Calculations on Ru on Al's site in InAl3As4 (P-43m) (an ordered alloy) with DD-RSH-CAM yield a shortest Ru–As bond length, q = +1 of 2.37 angstrom, an off-center distance of the Ru dopant, charge state +1 of 0.01 angstrom, a shortest Ru–As bond length, q = 0 of 2.41 angstrom, an off-center distance of the Ru dopant, charge state 0 of 0.04 angstrom, a shortest Ru–As bond length, q = -1 of 2.45 angstrom and an off-center distance of the Ru dopant, charge state -1 of 0.00 angstrom.